| crystal | symmetry | system | method | volume [Å³/atom] |
|---|---|---|---|---|
| HfMoN2 | P-6m2 | at 15 GPa | DFT-r2SCAN | 10 |